Calculated properties

When VIrBi2Te6 (space group R3) is calculated with r2SCAN+rVV10, the crystal density is 7.80 g cm⁻³, the signed distance to the hull of all other phases (positive above) is 146 meV per atom, the E_coh per atom is 3.49 eV per atom and the DOS(E_F) is 0.37 per eV per atom. We ran DFT (r2SCAN) on Hf2NbFe (space group P4/nmm) and found that its V/N is 17.9 A^3/atom. We ran DFT (r2SCAN) on NiCsO2 (space group I-42d) and found that its modulus of rigidity is 26 GPa and its Young's modulus is 69 GPa. We ran r2SCAN+U+rVV10 on GeW2O7 (space group C2) and found that its V/N is 12.5 A^3/atom. When YSrO2 (space group P-1) is calculated with DFT (r2SCAN) (remark: the magnetic order is undecided), the magnetic moment per atom is 0.02 μ_B/atom. We ran r2SCAN+U on Nb2Mn3Ni3Li4O16 (space group P1) and found that its ΔE_f is -2.15 eV per atom. When RhAlGaFeO6 (space group Cm) is calculated with r2SCAN+U, the V/N is 10.7 A^3/atom. When Mn4Zn5Ga (space group P4/m) is calculated with DFT (r2SCAN), the maximum on-site magnetic moment is 3.66 μ_B, the magnetisation μ_0M is 0.00 T, the absolute spin polarisation at the Fermi level is 0.00 % and the energy of the lowest non-ferromagnetic order relative to the ferromagnetic state is -15 meV per magnetic atom. We ran hybrid DFT (HSE06) on CeV3O9 (space group P21/m) and found that its calculated band-gap energy is 1.75 eV. We ran DFT (r2SCAN) on Li3MnO4 (space group Pmn21) and found that its ΔE_f is -2.07 eV per atom. We ran DFT (r2SCAN) on BaTa5Ni3 (space group Cmme) (remark: the magnetic order is undecided) and found that its maximum on-site magnetic moment is 0.18 μ_B, its magnetisation μ_0M is 0.03 T, its absolute spin polarisation at the Fermi level is 6 % and its energy of the lowest non-ferromagnetic order relative to the ferromagnetic state is 0.0 meV per magnetic atom. When Pd5CaC3 (space group P-3) is calculated with DFT (r2SCAN), the crystal density is 8.19 g cm⁻³, the signed distance to the hull of all other phases (positive above) is 63 meV per atom, the E_coh per atom is 5.24 eV per atom and the DOS(E_F) is 0.62 per eV per atom. When V2RuO6 (space group P-1) is calculated with r2SCAN+U, the crystal density is 4.69 g cm⁻³ and the signed distance to the hull of all other phases (positive above) is 215 meV per atom. We ran DFT (r2SCAN) on MnTiHfC (space group I4mm) and found that its compression modulus is 139 GPa. We ran r2SCAN+rVV10 on Cr3TeSe2 (space group P63/mmc) and found that its magnetic moment per atom is 2.00 μ_B/atom. We ran r2SCANh on Sm4Sr3O9 (space group R3) and found that its crystal density is 6.12 g cm⁻³ and its signed distance to the hull of all other phases (positive above) is 79 meV per atom. When ordered Hf0.5Ti0.5B2 (space group P6/mmm) is calculated with DFT (r2SCAN), the ΔE_f is -1.08 eV per atom. When WY3N5 (space group Pnma) is calculated with DFT (r2SCAN), the magnetic moment per atom is 0.00 μ_B/atom. When TiW2O7 (space group P-1) is calculated with r2SCAN+U+rVV10, the calculated minimum direct energy gap is 0.99 eV. We ran DFT (r2SCAN) on WNbInN4 (space group P3m1) and found that its ΔE_f is -0.54 eV per atom. We ran r2SCAN+rVV10 on Al2BeGe2As4 (space group C2) and found that its ΔE_f is -0.36 eV per atom. We ran r2SCAN+U+rVV10 on MoF4 (space group R-3) and found that its ΔE_f is -2.63 eV per atom. When Rb2Ba2OTe2 (space group I4/mmm) is calculated with derived from G₀W₀@HSE06, the G0W0 correction to the HSE06 band gap is 1.10 eV. When wurtzite MgTe(20-21) surface is calculated with r2SCAN+rVV10 (remark: perhaps lowered by a distortion), the E_surf is 0.58 J m-2. We ran DFT (r2SCAN) on SnCa3O4 (space group R-3m) and found that its crystal density is 4.21 g cm⁻³, its signed distance to the hull of all other phases (positive above) is 242 meV per atom, its E_coh per atom is 5.17 eV per atom and its DOS(E_F) is 0.00 per eV per atom. When Cu4MnC2S2 (space group P1) is calculated with r2SCAN+rVV10, the crystal density is 5.20 g cm⁻³, the signed distance to the hull of all other phases (positive above) is 74 meV per atom, the E_coh per atom is 4.86 eV per atom and the DOS(E_F) is 0.18 per eV per atom. When RuCsClO6 (space group P-1) is calculated with DFT (r2SCAN), the calculated band-gap energy is 0.29 eV. When VNb2O7 (space group P2_1/c) is calculated with r2SCAN+U+rVV10, the ΔE_f is -2.80 eV per atom. We ran DFT (r2SCAN) on Cu15O12(AsO4)2 (space group P-1) (species: H2O) and found that its negative of the reaction energy for H2O uptake is 0.68 eV per molecule and its first-step H2O uptake by mass is 0.60 %. When Ni2La2Te5 (space group C2) is calculated with r2SCAN+rVV10, the V/N is 27.6 A^3/atom. We ran r2SCAN+rVV10 on the (001) surface of VOBr (space group Pmmn) and found that its ionization potential (IP) is 5.78 eV. We ran DFT (r2SCAN) on Fe8Ti3Hf2Sb3 (space group Pm-3m) and found that its ΔE_f is -0.12 eV per atom.